Al5InNP3As2 (Pm); PET-OMAD-S (machine-learned potential); lowest optical phonon frequency at Γ (imaginary shown as negative): 62.01 cm-1